{"compound": "BGO (Bi4Ge3O12)", "method": "SevenNet-l3i5 (machine-learned potential)", "formation energy per atom [eV atom⁻¹]": -1.49}
{"compound": "Ru2Co3 intermetallic", "space_group": "C2/m", "system": "(100) slab, d_slab = 10.9 Å", "method": "LDA", "net spin moment [μ_B/atom]": 0.65}
{"compound": "VTiTaO6", "space_group": "P42nm", "system": "neutral V-on-Ti antisite, 36-atom cell", "method": "r²SCAN+D3(BJ)", "net spin magnetisation per cell [μB]": 9, "maximum spin magnetic moment on a single atom [μB]": 1.545}
{"compound": "cesium indium fluoride (CsInF3)", "space_group": "R-3", "system": "bromine at the fluorine position (BrF), substituted fraction x = 1/18", "method": "PBEsol", "unit-cell parameter a [Å]": 6.687, "unit-cell edge length c [Å]": 16.40, "mean distance between the dopant and the closest atom [Å]": 2.634, "relative change in volume per atom [%]": 4.842}
{"compound": "La8Ru3Pt2 intermetallic", "space_group": "P-1", "system": "neutral ruthenium vacancy (VRu) (7-fold site), 26 atoms/cell", "method": "r²SCAN+SOC", "density of states N(E) averaged over approximately EF ± 0.4 eV [states/eV per atom]": 0.769}
{"compound": "CrIr2 intermetallic", "space_group": "P-62m", "system": "neutral iridium-on-chromium antisite (IrCr) (site 2 of 2), 27 atoms/cell", "method": "optPBE-vdW", "density of states N(E) averaged over approximately EF ± 0.4 eV [states/eV per atom]": 0.957}
{"compound": "RuSn2 intermetallic", "space_group": "I4/mcm", "system": "titanium at the tin position (TiSn), substituted fraction x = 1/16", "method": "r²SCAN+SOC", "remark": "doubtful: it includes the strain energy of another functional's geometry", "substitution energy E_sub [eV]": -0.68}
{"compound": "rubidium europium sulfide (RbEuS2)", "space_group": "R-3m", "system": "(11-20) slab, d_slab = 4.1 Å", "method": "r²SCAN", "calculated VBM–CBM gap [eV]": 0.27}
{"compound": "potassium thallium sulfide (KTlS)", "space_group": "P2_1/m", "system": "neutral potassium-on-thallium antisite (KTl), 36 atoms/cell", "method": "HSE06", "mean outward displacement of first-shell atoms from the defect site [Å]": 0.065, "max. displacement of host atoms [Å]": 0.188}
{"compound": "cesium strontium manganese bromide (Cs2SrMnBr6)", "space_group": "P-3m1", "system": "neutral lithium interstitial (Li_i), 30 atoms per supercell, pure elements as reference", "method": "PBEsol", "E_f [eV]": 0.14}
{"compound": "bismuth oxide (Bi2O3)", "space_group": "Pbcn", "system": "(010) slab, d_slab = 10.4 Å", "method": "PBEsol", "conduction band minimum below the vacuum level [eV]": 2.58}
{"compound": "MoCrPt14 intermetallic", "space_group": "P4/mmm", "system": "neutral platinum vacancy (VPt) (site 3 of 5), 32 atoms/cell", "method": "PBEsol", "remark": "doubtful", "net spin magnetisation per cell [μB]": 4.303}
{"compound": "Au3In2Bi2 intermetallic", "space_group": "C2/m", "system": "(110) slab, d_slab = 8.1 Å", "method": "optB88-vdW", "remark": "doubtful: the cells may differ in a second way, such as a distortion that only some of them made, so their differences needn't come from the stated change", "E_vac − EF [eV]": 4.23}
{"compound": "Co8Au intermetallic", "space_group": "I4/mmm", "system": "(001) slab, d_slab = 3.5 Å", "method": "HSE06", "remark": "doubtful: the cells may be in different spin or electronic states, so their differences needn't come from the stated change", "density of states N(E) averaged over approximately EF ± 0.2 eV [states/eV per atom]": 0.263, "spin polarization near the Fermi level [%]": 23.14, "maximum spin magnetic moment on a single atom [μB]": 2.160}
{"compound": "Sc2Rh4ZnSn intermetallic", "space_group": "R-3m", "system": "(10-10) slab, d_slab = 5.1 Å", "method": "optPBE-vdW", "calculated VBM–CBM gap [eV]": 0.00}
{"compound": "barium lead copper oxide (BaPbCu4O4)", "space_group": "I-4m2", "method": "SG4", "remark": "doubtful: the cell and its end members may not have kept one structure", "E_mix (ref. BaCu2O2 and PbCu2O2, both I41/amd) [meV per atom]": -7.197}